| crystal | space group | theory | result |
|---|---|---|---|
| ScGa11Ge6O30 | P1 | DFT-r2SCAN | Hill-averaged shear modulus GH 68.74 GPa; Hill Young's modulus EH 182.3 GPa; Sc2GeO5–Ga2GeO5 mixing energy (C2/c endmembers as reference) 7.837 meV atom⁻¹; Poisson's ratio (Voigt–Reuss–Hill average) 0.326; polycrystalline longitudinal elastic wave velocity vl 7.046 km s⁻¹; polycrystalline shear wave velocity 3.582 km s⁻¹ |
| Cu5AgO2 | Cm | DFT-PBEsol | Hill-averaged shear modulus GH 24.79 GPa; Hill Young's modulus EH 69.73 GPa; highest Γ-point phonon frequency of the simulation cell 561.5 cm^-1; Poisson's ratio (Voigt–Reuss–Hill average) 0.407; polycrystalline longitudinal elastic wave velocity vl 4.390 km s⁻¹; polycrystalline shear wave velocity 1.741 km s⁻¹ |
| Mg6La2Ge3 | P-62m | PET-OMAD-S (machine-learned potential) | Hill-averaged shear modulus GH 28.06 GPa; Hill Young's modulus EH 71.23 GPa; elastic modulus C11 84.15 GPa; elastic modulus C12 32.44 GPa; elastic modulus C13 35.57 GPa; elastic modulus C33 88.21 GPa |
| KInTe2 | I4/mcm | DFT-r2SCAN | Hill-averaged shear modulus GH 11.79 GPa; Hill Young's modulus EH 29.25 GPa; elastic modulus C11 30.51 GPa; elastic modulus C12 12.00 GPa; elastic modulus C13 7.71 GPa; elastic modulus C33 56.88 GPa |
| ScZrCoSi2 | C2/m | MACE-MPA-0 (machine-learned potential) | Hill-averaged shear modulus GH 80.62 GPa; Hill Young's modulus EH 202.0 GPa; Poisson's ratio (Voigt–Reuss–Hill average) 0.253; polycrystalline longitudinal elastic wave velocity vl 6.814 km s⁻¹; polycrystalline shear wave velocity 3.918 km s⁻¹; θD^el 515.3 K |
| FePtPd6Ni8 | Cmmm | EAM (force field) | Hill-averaged shear modulus GH 50.89 GPa; Hill Young's modulus EH 137.9 GPa; highest Γ-point phonon frequency of the simulation cell 265.4 cm^-1; PtPd3Ni4–FePd3Ni4 mixing energy (I4/mmm endmembers as reference) 0.290 meV atom⁻¹; Poisson's ratio (Voigt–Reuss–Hill average) 0.355; polycrystalline longitudinal elastic wave velocity vl 4.527 km s⁻¹ |
| V2MoB4 | Immm | PET-OMat-S (machine-learned potential) | Hill-averaged shear modulus GH 198.4 GPa; Hill Young's modulus EH 480.0 GPa; Poisson's ratio (Voigt–Reuss–Hill average) 0.209; polycrystalline longitudinal elastic wave velocity vl 9.193 km s⁻¹; polycrystalline shear wave velocity 5.573 km s⁻¹; θD^el 883.1 K |
| Y2Sc2CSb2 | I4/mmm | PET-MAD-S 1.6 (machine-learned potential) | Hill-averaged shear modulus GH 42.39 GPa; Hill Young's modulus EH 106.5 GPa; elastic modulus C11 150.3 GPa; elastic modulus C12 34.23 GPa; elastic modulus C13 31.59 GPa; elastic modulus C33 159.7 GPa |
| Sr2PdAg | Fm-3m | PET-MAD-S 1.6 (machine-learned potential) | Hill-averaged shear modulus GH 15.84 GPa; Hill Young's modulus EH 42.21 GPa; elastic modulus C11 66.14 GPa; elastic modulus C12 29.84 GPa; elastic modulus C44 14.47 GPa; Poisson's ratio (Voigt–Reuss–Hill average) 0.332 |
| Ca4Ag2AuBi | R-3m | PET-OMat-S (machine-learned potential) | Hill-averaged shear modulus GH 18.26 GPa; Hill Young's modulus EH 47.01 GPa; elastic modulus C11 65.20 GPa; elastic modulus C12 26.73 GPa; elastic modulus C13 23.96 GPa; elastic modulus C33 54.15 GPa |
| chalcopyrite ZnGeAs2 | I-42d | DFT-PBEsol | Hill-averaged shear modulus GH 39.94 GPa; Hill Young's modulus EH 100.3 GPa; elastic modulus C11 104.7 GPa; elastic modulus C12 50.13 GPa; elastic modulus C13 50.32 GPa; elastic modulus C33 104.4 GPa |
| LaYMg5Cd | P4/mmm | SevenNet-0 (machine-learned potential) | Hill-averaged shear modulus GH 12.71 GPa; Hill Young's modulus EH 34.62 GPa; elastic modulus C11 61.76 GPa; elastic modulus C12 25.36 GPa; elastic modulus C13 36.82 GPa; elastic modulus C33 53.59 GPa |
| Cd2Zn3HgS5Te | P1 | Stillinger-Weber (force field) | Hill-averaged shear modulus GH 31.67 GPa; Hill Young's modulus EH 82.70 GPa; highest Γ-point phonon frequency of the simulation cell 448.3 cm^-1; Cd2Zn4S5Te–Cd2Hg4S5Te mixing energy (P3 endmembers as reference) 2.028 meV atom⁻¹; Poisson's ratio (Voigt–Reuss–Hill average) 0.306; polycrystalline longitudinal elastic wave velocity vl 4.611 km s⁻¹ |
| Ga4Al3P3As4 | R3m | DFT-PBEsol | Hill-averaged shear modulus GH 44.81 GPa; Hill Young's modulus EH 112.5 GPa; elastic modulus C11 144.5 GPa; elastic modulus C12 46.89 GPa |
| Ag10Zn2AsP | I4/mmm | PET-OMat-S (machine-learned potential) | Hill-averaged shear modulus GH 18.81 GPa; Hill Young's modulus EH 52.16 GPa; highest Γ-point phonon frequency of the simulation cell 216.1 cm^-1; Ag5ZnP–Ag5ZnAs mixing energy (P4/mmm endmembers as reference) 1.339 meV atom⁻¹; Poisson's ratio (Voigt–Reuss–Hill average) 0.386; polycrystalline longitudinal elastic wave velocity vl 3.462 km s⁻¹ |
| K2HfZrO6 | Cm | MACE-MPA-0+D3(BJ) (machine-learned potential) | Hill-averaged shear modulus GH 42.91 GPa; Hill Young's modulus EH 112.5 GPa; highest Γ-point phonon frequency of the simulation cell 972.3 cm^-1; KHfO3–KZrO3 mixing energy (C2/m endmembers as reference) -1.156 meV atom⁻¹; Poisson's ratio (Voigt–Reuss–Hill average) 0.311; polycrystalline longitudinal elastic wave velocity vl 5.565 km s⁻¹ |
| Lu4Sc2IrO12 | P1 | DFT-r2SCAN | Hill-averaged shear modulus GH 73.54 GPa; Hill Young's modulus EH 192.1 GPa; largest single-site spin moment (m_max) 1.365 μ_B; Sc6IrO12–Lu6IrO12 mixing energy (R-3 endmembers as reference) 4.822 meV atom⁻¹; Poisson's ratio (Voigt–Reuss–Hill average) 0.306; polycrystalline longitudinal elastic wave velocity vl 5.610 km s⁻¹ |
| AuCoS2 | R-3m | PET-OMat-S (machine-learned potential) | Hill-averaged shear modulus GH 40.44 GPa; Hill Young's modulus EH 107.6 GPa; elastic modulus C11 134.4 GPa; elastic modulus C12 65.30 GPa; elastic modulus C13 75.01 GPa; elastic modulus C33 326.6 GPa |
| SnSbSe3 | R-3 | PET-OMAD-S+D3(BJ) (machine-learned potential) | Hill-averaged shear modulus GH 15.92 GPa; Hill Young's modulus EH 42.01 GPa; elastic modulus C11 66.93 GPa; elastic modulus C12 26.39 GPa; elastic modulus C13 27.40 GPa; elastic modulus C33 54.95 GPa |
| Ti2CoNiSi2 | Pmc2_1 | MACE-MPA-0 (machine-learned potential) | Hill-averaged shear modulus GH 82.60 GPa; Hill Young's modulus EH 214.0 GPa; Poisson's ratio (Voigt–Reuss–Hill average) 0.295; polycrystalline longitudinal elastic wave velocity vl 7.088 km s⁻¹; polycrystalline shear wave velocity 3.819 km s⁻¹; θD^el 537.5 K |
| Sc6Co3AsP2 | C2 | SevenNet-0 (machine-learned potential) | Hill-averaged shear modulus GH 25.98 GPa; Hill Young's modulus EH 71.54 GPa; highest Γ-point phonon frequency of the simulation cell 265.7 cm^-1; Sc2CoAs–Sc2CoP mixing energy (Amm2 endmembers as reference) 5.928 meV atom⁻¹; Poisson's ratio (Voigt–Reuss–Hill average) 0.377; polycrystalline longitudinal elastic wave velocity vl 5.265 km s⁻¹ |
| Mg2CdN2 | I4/mmm | PET-OMAD-S (machine-learned potential) | Hill-averaged shear modulus GH 66.46 GPa; Hill Young's modulus EH 166.3 GPa; elastic modulus C11 234.1 GPa; elastic modulus C12 20.96 GPa; elastic modulus C13 44.67 GPa; elastic modulus C33 334.8 GPa |
| YAu3 | Pmmn | PET-OMat-S (machine-learned potential) | Hill-averaged shear modulus GH 27.86 GPa; Hill Young's modulus EH 76.53 GPa; Poisson's ratio (Voigt–Reuss–Hill average) 0.373; polycrystalline longitudinal elastic wave velocity vl 3.141 km s⁻¹; polycrystalline shear wave velocity 1.412 km s⁻¹; θD^el 174.1 K |
| Hf4Ag3AuCu16 | P-43m | MACE-MPA-0 (machine-learned potential) | Hill-averaged shear modulus GH 61.65 GPa; Hill Young's modulus EH 160.7 GPa; highest Γ-point phonon frequency of the simulation cell 297.8 cm^-1; HfAuCu4–HfAgCu4 mixing energy (F-43m endmembers as reference) -1.032 meV atom⁻¹; Poisson's ratio (Voigt–Reuss–Hill average) 0.303; polycrystalline longitudinal elastic wave velocity vl 4.443 km s⁻¹ |